DFT-r2SCAN predicts that an O atom (bonded to 1 Ga and 3 Zn at 1.89 to 2.22 Å) in amorphous In-Ga-Zn oxide (In:Ga:Zn = 2:1:2) (defect-free, quenched sample 6) (remark: such values missed their lab check; a learned potential made the glass) has a ¹⁷O quadrupolar coupling constant C_Q of -2.02 MHz and a η (EFG) of 0.74.
r2SCAN+rVV10//rev-vdW-DF2 gives CH3CH2O* on tmm-precovered Ru(0001) (2.9 tmm/nm²) (1.02 nm² cell, tmm: trimethylenemethane) (remark: the same calculation in rev-vdW-DF2 missed its lab check on clean surfaces) a ΔEf (vs. CH4(g), H2O(g), H2(g)) of 1.35 eV and a ΔE_ads relative to the clean surface (positive = weaker adsorption) of 0.63 eV.
rev-vdW-DF2 gives the reaction AlH3(N(CH3)3)* → AlH2(N(CH3)3)* + H* on Rh(111) precovered with 1.3 hfac per nm² (1.57 nm² cell, hfac: hexafluoroacetylacetonate) (remark: this method missed its lab check on clean surfaces' barriers; the clean surface's value is doubtful; the clean surface's cell may differ in width) a ΔETS relative to the clean surface (gas-phase reference for both) of -0.61 eV.
rev-vdW-DF2 predicts that the step TaCl5* + Si* → TaCl4* + SiCl* on Si-terminated TaSi2(10-12) at a pre-existing Si coverage of 11.8 per nm² (surface cell area 1.53 nm²) (remark: this method missed its lab check on clean surfaces' barriers; the surface itself rearranges; the clean surface was searched harder than the layer) has a ΔETS relative to the clean surface (gas-phase reference for both) of 0.43 eV.
DFT-HSE06 predicts that a complex of a Hf dopant on an Al site and a vacancy on the N sublattice in wurtzite AlN (M_tot = 0 μ_B at q = +2, M_tot = 1 μ_B at q = +1) (remark: the pair isn't bound at some charges; such barriers missed their lab check, and real ones can be far lower) has a Marcus electron-capture barrier, q = +2 of 1.42 eV, a classical barrier to hole trapping by the defect in charge state +1, from configuration-coordinate curves of 1.75 eV and a Marcus-theory energy barrier to hole capture, initial charge +1 of 1.52 eV.
harmonic transition-state theory on r2SCAN+rVV10//rev-vdW-DF2 gives the AlI3* → AlI2* + I* step on an Al3Sc(111) slab with Al/Sc termination and 2.5 acac per nm² already adsorbed (2.03 nm² cell, acac: acetylacetonate) (remark: the same calculation in rev-vdW-DF2 missed its lab check on clean surfaces' barriers; the layer rearranges into a higher form than its reference, and a lower one may exist; any barrier to entering the layer is left out; may be too fast, as any rise to the separated fragments isn't counted) a decadic logarithm of the reactive sticking coefficient at 300 °C in the absence of blocking by the layer of 0.0.
RPBE gives diffusion of the Mo vacancy along the coincidence interface of tetragonal MoSi2(110) with Ti-terminated TiN(111) (4:9 heterointerface supercell, azimuthal angle 0.1°, misfit strain of 0.9% and 0.6% accommodated in TiN) (remark: the same calculation in r2SCAN missed its lab check; an idealized interface) a [-111] migration barrier of 3.85 eV, an Em (in-plane, ⊥ [-111]) of 3.85 eV, a migration barrier along the easiest direction, referenced to bulk of -1.48 eV and a migration barrier in the easiest direction minus the bulk's, plus the segregation energy of -3.25 eV.
HSE06 on r2SCAN geometries gives an O atom (bonded to 1 In and 3 Zn; 3.75 Å from the defect) at an O vacancy (charge +2; the missing O was bonded to 1 In and 3 Zn; nearest metals Zn at 1.8 Å, In at 2.5 Å, Zn at 2.5 Å, Zn at 2.6 Å and In at 3.3 Å) in amorphous In-Zn-O with In:Zn = 1:2 (remark: such values missed their lab check; a learned potential made the glass; includes a lasting rearrangement of the glass) a ¹⁷O quadrupolar coupling constant C_Q of -1.93 MHz.